{"compound": "gas-phase HCl activation by IrCl3 through oxidative addition to yield IrHCl4", "method": "CCSD(T)//ωB97X-D3(BJ)", "remark": "the same calculation in ωB97M-V missed its lab check on activation energies; strong spin-orbit coupling is left out; its basis overbinds saddles with such heavy atoms, so the barrier is probably too low", "enthalpy of activation at 298 K (triplet pathway, from separated reactants) [kJ mol⁻¹]": -4.3}
{"compound": "dissociative electron attachment to gas-phase VBr producing V⁻ and Br", "method": "B2GP-PLYP-D3(BJ)//ωB97X-D3(BJ)", "remark": "not checked against measurements; includes a large, rough spin-orbit shift", "thermodynamic energy threshold E_thr at 0 K [eV]": 3.26}